First-principles data

Compound & Symmetry & Method & Average volume per atom [A^3/atom] \\
\hline
Na$_2$LiI$_3$ & Cmc2$_1$ & r2SCAN+rVV10 & 37.1 \\
K3Na3H2Te2 & R-3m & r2SCAN & 25.8 \\
KTeSe & I$\bar{4}$2d & r2SCAN+rVV10 & 35.0 \\
Co$_3$AlO$_6$ & C2/m & r2SCAN & 9.0 \\